[r2SCAN+rVV10] Li1 O3 Rb1 Sn2 (R-3c, rhombohedral): formation energy per atom = -1.7 eV per atom
[r2SCAN] Hf3 Ir1 (I-42m, tetragonal): majority-minus-minority spin polarisation of the current = -2 %, lowest plasma frequency ωp along any direction = 1.50 eV, max. eigenvalue of the ωp tensor = 2.16 eV, electron mean free path–resistivity product λρ_0 = 27.1 10⁻¹⁶ Ω m², ρλ along the best axis = 18.5 10⁻¹⁶ Ω m², ρ0λ along the worst transport axis = 35.5 10⁻¹⁶ Ω m²
[phonons alone in r2SCAN, at 300 K] As1 In1 Pd5 (P4/mmm, tetragonal): electron λ_mfp (300 K, r2SCAN) = 28.9 nm
[r2SCAN+rVV10 with independent particles and G0W0's gap, where absorption reaches 1 per μm] indium(III) chloride (C2/m, monoclinic) (remark: by direct transitions alone, 0.12 eV above the indirect gap): photon energy at α = 1 × 10⁴ cm⁻¹ = 6.20 eV